Calculated properties

When Zn6Cu5Pt (Immm) is calculated with HSE, the calculated VBM–CBM gap is 0.00 eV.
We ran HSE on AgAuInBSe4 (I-4) and found that its calculated VBM–CBM gap is 1.06 eV.
When a (100)-oriented PtTi2ScN surface (I4/mcm) (8.5 Å film) is calculated with HISS, the calculated VBM–CBM gap is 0.00 eV.
We ran HSEsol on NiPtCo3Fe5 (P4mm) and found that its calculated VBM–CBM gap is 0.00 eV.
When Bi2SiO5 (Cmc21) is calculated with HSE, the calculated VBM–CBM gap is 4.02 eV.
We ran HSE on a (001)-cut slab of SnGaMn (about 12 Å thick, with In for the outermost Sn) and found that its calculated VBM–CBM gap is 0.00 eV.
We ran PBEsol+DMFT on a (110)-oriented GaMn2W surface (Fm-3m) (8.3 Å film) and found that its calculated VBM–CBM gap is 0.00 eV.
When the (11-20) surface of ScMoO2 (R-3m) (4.5 Å film) is calculated with HSE (remark: doubtful: a missing or small moment may come from starting with too little spin, or none), the calculated VBM–CBM gap is 0.00 eV.
When Mo6C5 (C2/m) is calculated with r2SCAN+rVV10, the calculated VBM–CBM gap is 0.00 eV.
When a (001)-oriented Al2La8Ge surface (C2/m) (20.1 Å film) is calculated with r²SCAN, the calculated VBM–CBM gap is 0.00 eV.
When AuK5Cl4 (C2/m) is calculated with r2SCAN+rVV10, the calculated VBM–CBM gap is 3.71 eV.
When the (110) surface of VW2Ge3Si3 (I4mm) (6.8 Å film) is calculated with GGA-PBEsol, the calculated VBM–CBM gap is 0.00 eV.
We ran r²SCAN on a (110)-oriented Al5Ni3Pt2 surface (P2/m) (5.4 Å film) and found that its calculated VBM–CBM gap is 0.00 eV.
When a (001)-cut slab of Ni4Rh3 (about 12 Å thick ({100} on the underlying cubic axes), with Ir for the outermost Rh) is calculated with HISS, the calculated VBM–CBM gap is 0.00 eV.
When SrCaSO (I41md) is calculated with GGA-PBEsol, the calculated VBM–CBM gap is 2.43 eV.
When Ca2K2AsP (P4mm) is calculated with MS0, the calculated VBM–CBM gap is 2.19 eV.